r²SCAN+rVV10 predicts that the 180° (110) wall between ferroelectric domains of Pca21 orthorhombic HfO₂ (with the tetragonal pattern kept and the polar layers in register) has a mean bond distance around Hf atoms in the domain interior of 2.143 angstrom, an avg. Hf bond length, DW region of 2.169 angstrom and a ⟨d(Hf)⟩, saddle point of wall motion of 2.187 angstrom. r²SCAN+rVV10 predicts that the 180° (100) wall between ferroelectric domains of Pca21 orthorhombic Hf₀.₅Zr₀.₅O₂ (with the tetragonal pattern reversed and the polar layers in register, cations ordered in planes that alternate along c, at +1% biaxial strain across the polar axis) has a mean bond distance around Hf atoms in the domain interior of 2.154 angstrom, a mean bond distance around Zr atoms in the domain interior of 2.170 angstrom, an avg. Hf bond length, DW region of 2.163 angstrom, an avg. Zr bond length, DW region of 2.182 angstrom, a ⟨d(Hf)⟩, saddle point of wall motion of 2.145 angstrom and a ⟨d(Zr)⟩, saddle point of wall motion of 2.180 angstrom.